Simulation summary

r²SCAN on HSE06 geometries predicts that a S atom occupying an O lattice site in monoclinic zirconia (space group No. 14) (charge -1, spin 1/2, on the O site with 3 Zr at a mean 2.09 Å, about C1 symmetry, nucleus: Zr with 7 O at 2.06 to 2.30 Å, 5.63 Å from the atom with the most spin) (remark: hardly checked against measurements for such a metal; the orbital term is left out, and may be large; the isotropic part lacks core polarization; in a test radical the isotropic part was over 25% off the all-electron value) has a ⁹¹Zr dipolar hyperfine term T (A∥ = a<sub>iso</sub> + 2T) of 0.35 MHz.